DFT results

At the PBEsol level, Cs2LiAlH6 (#164) shows a volume of 15.5 Å^3/atom.

At the N12-SX level, TiV3 (#123) shows a calculated Eg of 0.00 eV.

According to HSE06, CaAg2GeS4 (I222) (+1.5% uniaxial strain along [100]) has a calculated min. direct gap of 1.722 eV.

At the AK13 level, Mg2ZnN2 (#139) shows a calculated min. direct gap of 1.034 eV.

At the r2SCAN level, BaMg (#221) shows a volume of 41.8 Å^3/atom.

According to LDA, BaCdAgGe2 (#119) has a calculated Eg of 0.00 eV.

According to PET-OMat-S (machine-learned potential), Cd4ZnSe2Te3 (#160) has a C44 of 13.35 GPa, a ν (Hill average) of 0.331, a longitudinal sound velocity vl (polycrystalline) of 3.262 km/s, a S-wave velocity of the polycrystalline material of 1.640 km/s and a Debye temperature (elastic) of 171.7 K.

At the r2SCAN level, CsRbSrS2O8 (R3m) shows a lowest ω_opt(Γ) (< 0 if imaginary) of -49.90 cm-1, a ⟨ε∞⟩ of 2.530, a polarization-averaged long-wavelength refractive index of 1.591 and a linear birefringence (e-ray index minus o-ray index) of -0.015.

At the SCAN level, BaRhZn2 (#160) shows a calculated Eg of 0.00 eV.

At the r2SCANh level, SnGeSe4 (#5) (-1% uniaxial deformation along [100]) shows a volume of 30.0 Å^3/atom.

At the TASK level, AlIn3Ge2S2 (#5) shows a me* of 0.12 m_e.

At the vdW-DF2 level, In2GaP3 (#119) (-1.5% (001) biaxial strain) shows an elastic strain energy of 3.112 meV/atom and an average in-plane normal stress (+ tensile, − compressive) of -1.270 GPa.